DFT results

Formula  Symmetry  Functional  Energy of formation [eV per atom]  experimental value
TiO$_2$  C2/m, no. 12  r2SCANh  -3.3  TiO2 (tetragonal (γ)): formation enthalpy = -944 kJ/mol (298 K)
Mn13(As6O12)2(OH)14  P-1  r2SCAN+U+rVV10  -1.5  -
Al$_5$K$_3$Te$_8$  C2, no. 5  r2SCAN+rVV10  -0.8  -
W$_2$Ti$_9$O$_{24}$  P2$_1$, no. 4  r2SCAN+U  -3.0  -
SrLaAsS  R3m  r2SCAN+rVV10  -2.1  -
Fr$_2$O  Fm-3m, no. 225  r2SCAN+rVV10  -1.0  -
Al$_2$ScTe$_4$  P6$_3$mc, no. 186  rev-vdW-DF2  -0.6  -
LiSb$_3$O$_8$  Immm, no. 71  hybrid DFT (HSE06)  -1.5  -
InAs$_3$O$_9$  P-6c2, no. 188  DFT (r2SCAN)  -1.3  -
MoSr$_3$O$_6$  P2$_1$/c, no. 14  DFT (r2SCAN)  -2.9  -
OsIrSbTeS$_2$  P2$_1$, no. 4  r2SCAN+rVV10  -0.4  -
B2CS  I-42d  hybrid DFT (HSE06)  -0.2  -